Calculations on the etch step (*O)3Si(CF3) + HF(g) + H2O(g) → (*O)2SiF(CF3) + *OH + H2O(g) (HF breaking the Si-O back bond, with H2O as the proton's relay) on α-cristobalite SiO2(101) with 4.9 single silanols per nm² (1.63 nm² cell) with HSE06-D3(BJ)//r2SCAN+rVV10 (remark: not checked against measurements; a better way to the gas may need less; the product is barely a minimum) yield a desorption energy of the gas-phase product of 0.62 eV.